{"formula": "Cu", "sg": "No. 225", "case": "Zn impurity on the (111) surface, unreconstructed, with the A step (close-packed, with a square microfacet), on the vicinal (557) surface with terraces 12.4 Å wide, one Zn per 7.6 Å of step, with Zn as an adatom on the terrace, in an fcc hollow", "xc": "PBEsol", "remark": "not checked against measurements; on a coarse k-mesh", "energy relative to the most stable adatom site on the terrace [eV]": 0.01}